Calculations on trigonal V2Mo2SSe7 (P3m1) with rVV10 yield a bulk modulus of 47 GPa.

With DFT-LDA, we obtain for hexagonal Mn5Rh (P-62m) (remark: doubtful: it includes the strain energy of another functional's geometry) a formation energy of -0.05 eV per atom.

With PET-OMAD-S (machine-learned potential), we obtain for orthorhombic BaLaSi2 (Cmcm) a volume of 27.8 Å³ per atom.

With r²SCAN, we obtain for trigonal TlMgYCl6 (P312) a hole mass (harmonic mean over directions) of 0.834 m_e.

Calculations on rhombohedral Si2Ge3 (R-3m) with PET-MAD-S 1.6 (machine-learned potential) yield a mean lattice thermal conductivity at 300 K of 36.27 W/(m K), a lattice thermal conductivity across the c axis at 300 K of 43.53 W/(m K), a lattice thermal conductivity along the c axis at 300 K of 21.76 W/(m K) and a mean lattice thermal conductivity at 300 K with a single isotope of each element of 40.29 W/(m K).

Calculations on monoclinic HfZrPtSe6 (Cm) with optB88-vdW (remark: doubtful: it includes the strain energy of another functional's geometry) yield a formation energy of -1.03 eV per atom.

Calculations on trigonal Si2GeSn (P3m1) (at 0.5 GPa) with r²SCAN yield a volume of 23.9 Å³ per atom.

With PET-MAD-S 1.6 (machine-learned potential), we obtain for Ti3Ge (Pm-3m) a bulk modulus of 99 GPa.

Calculations on trigonal NaLiSnF6 (P312) (in the NaLiTiF6 lattice) with DD-r2SCANH yield a calculated smallest direct gap of 11.87 eV.

Calculations on NaBiSeTe (R3m) with vdW-DF-C09 yield a shear modulus (Hill average) of 21.05 GPa, a Young's modulus (Hill average) of 52.75 GPa, an elastic constant C11 of 70.73 GPa, an elastic constant C12 of 21.02 GPa and an elastic constant C13 of 23.69 GPa.

Calculations on tetragonal Cs3RbS2 (P-4m2) with MS2 yield a formation energy of -1.14 eV per atom.

Calculations on monoclinic ZnCdSSe (Cm) with HSE yield a mean distance from Cd to its 4 nearest neighbours of 2.576 Å and a mean distance from Zn to its 4 nearest neighbours of 2.443 Å.